Simulation summary

* C<sub>2</sub>Hf<sub>2</sub>Zr [Immm]: LDA (remark: doubtful: it includes the strain energy of another functional's geometry) formation energy -0.81 eV/atom
* hexagonal diamond Si [P63/mmc], +1% uniaxial strain along [0001]: r2SCAN mean transverse normal strain -0.134 %